Calculated properties

Crystal  Symmetry  Case  Theory  Calculated band gap [eV]
CaCu2O2  I41/amd  -  SCAN  1.82
orthorhombic HfNbTi2Si4  #47  at p = 5 GPa  RPBE  0.00
rhombohedral Cu2I3  #167  at p = 8 GPa  GFN1-xTB (tight binding)  0.00
tetragonal InNbO4  #115  at p = 6 GPa  PBE0@PBE  4.68